Calculated properties

Compound & Space group & Functional & Result \\
\hline
Na$_{2}$SiSe$_{4}$ & C2/m & r²SCAN+rVV10 & theoretical E$_{g}$^dir 1.51 eV \\
BaSrSn4 & P2/m & r2SCAN & interband contribution to ε$_{2}$ at 3 eV 20; interband contribution to ε$_{2}$ at 5 eV 5.8 \\